Simulation summary

[DFT-r2SCAN] melt-quenched amorphous InGaZnO4 (quench rate 270 K/ps), Zn atom (bonded to 5 O at 1.92 to 2.13 Å), no defects, quench #3 (remark: such values missed their lab check; a learned potential made the glass): quadrupole coupling C_Q of ⁶⁷Zn = -24.2 MHz, field-gradient asymmetry η = 0.36